Computed values

1. WGaB [Cmcm]: DFT (r2SCAN) density of states within about 0.4 eV of the Fermi level 0.193 states/eV per atom
2. CdInAlS4, two-dimensional crystal, bilayer, 180° twist, S above subsurface S: PBE+D3(BJ) (remark: doubtful) ionization energy 5.07 eV
3. As2SSeI2 [Pmn2_1]: PET-MAD-S 1.6+D3(BJ) (machine-learned potential) formation energy -0.32 eV/atom
4. GeBi2Te4, two-dimensional crystal, bilayer, 180° twist, Te on top of Te: DFT (PBEsol) (remark: doubtful) work function 4.33 eV